DFT results

PbCdI₄ (lead cadmium iodide) [P3m1], (0001) biaxial strain, ε = +2.4%; revPBE+D3(BJ); theoretical smallest direct gap 2.136 eV
ScTaO₄ (scandium tantalum oxide) [I-4m2]; GW (G₀W₀@PBE); theoretical smallest direct gap 4.545 eV
GeSi₅N₈ [I-4], uniaxially strained by -1% along [110]; GFN1-xTB (tight binding); theoretical smallest direct gap 3.925 eV
ZnSiN₂ [R3m]; r2SCAN+D3(BJ); theoretical smallest direct gap 0.958 eV
Sn₃SiO₈ [Cmmm], (100) biaxial strain, ε = +3%; PBE0@PBE; theoretical smallest direct gap 3.018 eV
YGe2SbTe5 [P3m1]; DFT (r2SCAN); theoretical smallest direct gap 0.504 eV
tetragonal perovskite BaTiO₃, ε = +1.6% along [001], all other strain components zero; GW (G₀W₀@PBE); theoretical smallest direct gap 3.967 eV [measured: unstrained BaTiO3 (P4mm): smallest direct gap = 3.05 eV (298 K, optical absorption)]
YAlPAs [R3m]; HSE06@PBE; theoretical smallest direct gap 2.215 eV